[DFT (r2SCAN)] diamond (Fd-3m) with As on 1.56% of the C sites (2.8×10²¹ cm⁻³), periodic array of neutral dopants, at the undoped r2SCAN lattice, no spin-orbit coupling (remark: not checked against measurements): rms electron–impurity matrix element times supercell volume at momentum transfer 0.88 Å⁻¹, 0.00 eV from the band edge = 39 eV Å³
[DFT (r2SCAN)] Zr_Ti-doped cubic SrTiO₃ (Pm-3m) at 3.7% Ti-site occupancy (6.2×10^20 cm^-3), neutral dopants on a regular lattice, r2SCAN cell of the dopant-free crystal, SOC off (remark: not checked against measurements; forms that distort the whole host were lower): rms electron–impurity matrix element times supercell volume at momentum transfer 0.54 Å⁻¹, 0.04 eV from the band edge = 43 eV Å³
[LAK on r2SCAN geometries] Se-doped AlN (P63mc, 2.78% of N sites substituted, 1.3×10²¹ cm⁻³), neutral dopants repeated periodically, r2SCAN lattice constants of the undoped host, site symmetry m (C_s), SOC neglected (remark: not checked against measurements): rms electron–impurity matrix element times supercell volume at momentum transfer 0.63 Å⁻¹, 0.80 eV from the band edge = 44 eV Å³
[LAK on r2SCAN geometries] InGaZnO4 (R3m) with Ge on 4% of the Zn sites (4.9×10²⁰ cm⁻³), crystal with Ga and Zn in separate layers, periodic array of neutral dopants, at the undoped r2SCAN lattice, no spin-orbit coupling (remark: not checked against measurements): rms electron–impurity matrix element times supercell volume at momentum transfer 0.50 Å⁻¹, 0.80 eV from the band edge = 110 eV Å³